DFT results

MACE-MPA-0 (machine-learned potential) run on CsKLi2Te2 (P4mm, #99) finished: K0 = 15 GPa
RS-DDH run on Sr2OPo (P4/nmm, #129), shear strain of +1.5% between the [001] and [110] directions finished: computed band-gap energy = 2.96 eV